Q: What does optB86b-vdW give for HfTaFe4 in F-43m?
A: The density of states within about 0.4 eV of the Fermi level is 1.067 states/eV per atom, the spin polarisation near the Fermi level is -21.08 % and the largest spin moment on one atom is 1.781 μB.

Q: What does rVV10 give for O substituting for Se (site 3 of 4) in TaSe2 in P-6m2 (12.5% O)?
A: The density of states within about 0.4 eV of the Fermi level is 0.671 states/eV per atom.